[r2SCAN+D3(BJ)] InSb₂S₄F (C2/m, no. 12): mean electron mass = 0.33 m_e
[r2SCAN] Sc₇NiI₁₂ (R3̄, no. 148), neutral Sc vacancy (VSc) (10-fold site), 40-atom simulation cell, with respect to the elemental phases: defect formation energy = 2.18 eV
[HSE06] Sc₆Te₅ (C2/m, no. 12): density of states within about 0.4 eV of the Fermi level = 0.689 states/eV per atom
[optPBE-vdW] Hf₄SnSe₉Te (Cm, no. 8), 2D sheet, 2L: electron affinity = 5.48 eV
[PBEsol] Ag₂GaAl₄ (R3̄m, no. 166), (112̄0) surface, 4.5 Å thick: density of states within about 0.2 eV of the Fermi level = 0.359 states/eV per atom
[PET-OMAD-S (machine-learned potential)] La5YSb6 (C2/m): bulk modulus = 51 GPa
[AM05] Ca₃FeO₄ (Pm3̄m, no. 221) (remark: doubtful: it includes the strain energy of another functional's geometry): energy of formation = -2.30 eV/atom
[MS-B86bl] IrCo₆Pt (Pmmm, no. 47), neutral Pt vacancy (VPt), supercell of 32 atoms: density of states within about 0.4 eV of the Fermi level = 0.920 states/eV per atom, spin polarisation near the Fermi level = -40.87 %, net spin moment of the cell = 46.43 μB, largest spin moment on one atom = 1.892 μB
[r2SCAN] PdRhRu₁₂ (P2/m, no. 10): volume = 13.6 Å³/atom
[PBEsol] ZrTa₄C₃ (P6₃/mmc, no. 194), Hf at the Zr position (HfZr), doped with 25% hafnium: density of states within about 0.4 eV of the Fermi level = 0.506 states/eV per atom
[r2SCAN+SOC] In₅Bi₂Te (Fmm2, no. 42), neutral In vacancy (VIn) (next to 4 In and 1 Te), 32-atom simulation cell, with respect to the elemental phases (remark: doubtful: it includes the strain energy of another functional's geometry): defect formation energy = 0.31 eV
[PBEsol] Bi₂Sb₄Se₃Te₆ (P3m1, no. 156), neutral Bi vacancy (VBi) (next to 3 Se and 3 Te), 45-atom simulation cell, with respect to the elemental phases (remark: doubtful: it includes the strain energy of another functional's geometry): defect formation energy = 2.29 eV
[r2SCAN] CoIn6 (P4/mmm), neutral Co vacancy, 28-atom cell: mean outward shift of the defect site's first shell of neighbours = 0.000 Å, largest shift of a host atom = 0.135 Å
[HISS] HfZrCS (R3m, no. 160): computed band gap = 0.00 eV
[PBEsol] BaEu2Cu6Al3 (C2/m): volume = 20.2 Å³/atom
[HSE06] Nb₂WMo₈ (C2/m, no. 12), (001) surface, 13.6 Å thick (remark: doubtful: it includes the strain energy of another functional's geometry): surface energy = 3.49 J/m2